Calculated properties

## BiInAsSb (R3m)
r2SCAN results
theoretical band gap: 0.00 eV